{"compound": "Mo/Mo via interface, bcc (110) on both sides, with 28.5 O atoms/nm² at the interface", "system": "listed from the bottom up, close-packed rows parallel", "method": "DFT-r2SCAN", "remark": "an idealized interface; a lower structure may exist", "⟨q_Bader⟩ of interlayer O [e]": -1.11, "shortest O-Mo contact [Å]": 1.98}
{"compound": "Rh2Si-terminated MnP-type RhSi(101) / 2.6 O atoms per nm² / Rh2Si-terminated MnP-type RhSi(101) junction", "system": "listed from the bottom up, close-packed rows parallel, the two leads aligned", "method": "DFT-r2SCAN", "remark": "an idealized interface; a lower structure may exist", "⟨q_Bader⟩ of interlayer O [e]": -1.60, "shortest O-Si contact [Å]": 1.69, "shortest O-Rh contact [Å]": 2.12}